r2SCAN gives the (102) surface of Sn3Ge in P-4m2 a surface formation energy of 0.73 J m-2.

r2SCAN predicts that the O13Pb3Ta4 (10-17) surface in R3m, no. 160 has a surface formation energy of 1.11 J m-2.